Ni2Pd3 (P4/mmm) by PBEsol+DMFT at 600 K with a fixed double counting, paramagnetic => E_g (DMFT, paramagnetic) 0.0 eV, DMFT mass enhancement 1/Z 1.89, linear specific-heat coefficient γ (DMFT, per f.u.) 58.6 mJ/(mol K²), largest unscreened (instantaneous) local moment along one axis within DMFT 1.08 μ_B, maximum single-axis long-lived local moment of the paramagnetic phase from DMFT 0.63 μ_B
Sm6Co2Ga (#71) by PBEsol+DMFT at 600 K with a fixed double counting, paramagnetic (remark: 4f levels left out; 4f moments left out) => E_g (DMFT, paramagnetic) 0.0 eV, DMFT mass enhancement 1/Z 1.10, linear specific-heat coefficient γ (DMFT, per f.u.) 21.2 mJ/(mol K²), instantaneous on-site magnetic moment m_inst (DMFT) 1.45 μ_B, long-time local moment from DMFT 0.20 μ_B
Co2Pd14S7 (Fmm2), double counting: fixed, bands: pbesol, kelvin: 600 by PBEsol+DMFT at 600 K with a fixed double counting, paramagnetic => E_g (DMFT, paramagnetic) 0.0 eV, DMFT mass enhancement 1/Z 2.01, linear specific-heat coefficient γ (DMFT, per f.u.) 98.6 mJ/(mol K²), maximum single-axis long-lived local moment of the paramagnetic phase from DMFT 1.29 μ_B, largest unscreened (instantaneous) local moment along one axis within DMFT 1.78 μ_B
Mn2Co2Al3 (#139), double counting: fixed, kelvin: 600 by r²SCAN+DMFT at 600 K with a fixed double counting, paramagnetic => E_g (DMFT, paramagnetic) 0.0 eV, largest unscreened (instantaneous) local moment along one axis within DMFT 2.83 μ_B
VPS3 (#12), double counting: following, kelvin: 600 by r²SCAN+DMFT at 600 K, paramagnetic => E_g (DMFT, paramagnetic) 1.6 eV, maximum single-axis long-lived local moment of the paramagnetic phase from DMFT 2.86 μ_B, largest unscreened (instantaneous) local moment along one axis within DMFT 3.02 μ_B
Co10GeB3 (#225) by r²SCAN+DMFT at 600 K with a fixed double counting, paramagnetic => E_g (DMFT, paramagnetic) 0.0 eV, largest unscreened (instantaneous) local moment along one axis within DMFT 1.50 μ_B, maximum single-axis long-lived local moment of the paramagnetic phase from DMFT 0.53 μ_B
Co2B (#180), double counting: fixed, kelvin: 600 by r²SCAN+DMFT at 600 K with a fixed double counting, paramagnetic => E_g (DMFT, paramagnetic) 0.0 eV [lab value: Co2B (I4/mcm): band gap = 0 eV (a metal, no gap)]
Ti3NbMn6Al2 (#156), double counting: fixed, bands: pbesol, kelvin: 600 by PBEsol+DMFT at 600 K with a fixed double counting, paramagnetic => E_g (DMFT, paramagnetic) 0.0 eV, DMFT mass enhancement 1/Z 2.04, linear specific-heat coefficient γ (DMFT, per f.u.) 60.9 mJ/(mol K²), maximum single-axis long-lived local moment of the paramagnetic phase from DMFT 1.04 μ_B, largest unscreened (instantaneous) local moment along one axis within DMFT 2.33 μ_B
Mo2Mn3Si (#194), double counting: fixed, bands: r2scan, kelvin: 600 by r²SCAN+DMFT at 600 K with a fixed double counting, paramagnetic => E_g (DMFT, paramagnetic) 0.0 eV, long-time local moment from DMFT 0.98 μ_B, instantaneous on-site magnetic moment m_inst (DMFT) 2.15 μ_B
FeNiAs2 (#11), j: 0.0, double counting: fixed, bands: r2scan, kelvin: 600 by r²SCAN+DMFT at 600 K with J = 0 eV and a fixed double counting, paramagnetic => E_g (DMFT, paramagnetic) 0.0 eV, DMFT mass enhancement 1/Z 1.33, linear specific-heat coefficient γ (DMFT, per f.u.) 9.4 mJ/(mol K²), maximum single-axis long-lived local moment of the paramagnetic phase from DMFT 0.18 μ_B, largest unscreened (instantaneous) local moment along one axis within DMFT 1.44 μ_B
WFe4B2P (#140), u: 6.6, double counting: fixed, bands: pbesol, kelvin: 600 by PBEsol+DMFT at 600 K with U = 6.6 eV, no U on the anions and a fixed double counting, paramagnetic => E_g (DMFT, paramagnetic) 0.0 eV, DMFT mass enhancement 1/Z 2.65, linear specific-heat coefficient γ (DMFT, per f.u.) 106.0 mJ/(mol K²), maximum single-axis long-lived local moment of the paramagnetic phase from DMFT 0.93 μ_B, largest unscreened (instantaneous) local moment along one axis within DMFT 1.94 μ_B
ZrTiVMn3 (#186), double counting: fixed, bands: pbesol, kelvin: 600 by PBEsol+DMFT at 600 K with a fixed double counting, paramagnetic => E_g (DMFT, paramagnetic) 0.0 eV, DMFT mass enhancement 1/Z 1.46, linear specific-heat coefficient γ (DMFT, per f.u.) 27.2 mJ/(mol K²), maximum single-axis long-lived local moment of the paramagnetic phase from DMFT 0.50 μ_B, largest unscreened (instantaneous) local moment along one axis within DMFT 2.08 μ_B
SmGdCrNiSi4 (#59) by r²SCAN+DMFT at 600 K with a fixed double counting, paramagnetic (remark: 4f levels left out; 4f moments left out) => E_g (DMFT, paramagnetic) 0.0 eV, instantaneous on-site magnetic moment m_inst (DMFT) 2.72 μ_B, long-time local moment from DMFT 1.97 μ_B
ordered Hf0.5Ti0.5Fe2 (#216), double counting: fixed, bands: r2scan, kelvin: 600 by r²SCAN+DMFT at 600 K with a fixed double counting, paramagnetic => E_g (DMFT, paramagnetic) 0.0 eV, maximum single-axis long-lived local moment of the paramagnetic phase from DMFT 0.74 μ_B, largest unscreened (instantaneous) local moment along one axis within DMFT 1.94 μ_B
Cr3AlC2 (P63/mmc), double counting: fixed, bands: r2scan, kelvin: 600 by r²SCAN+DMFT at 600 K with a fixed double counting, paramagnetic => E_g (DMFT, paramagnetic) 0.0 eV, maximum single-axis long-lived local moment of the paramagnetic phase from DMFT 0.64 μ_B, largest unscreened (instantaneous) local moment along one axis within DMFT 2.03 μ_B
Ca2LuY2Co5C5 (P42/mmc) by r²SCAN+DMFT at 600 K with a fixed double counting, paramagnetic => E_g (DMFT, paramagnetic) 0.0 eV, largest unscreened (instantaneous) local moment along one axis within DMFT 1.49 μ_B, maximum single-axis long-lived local moment of the paramagnetic phase from DMFT 0.65 μ_B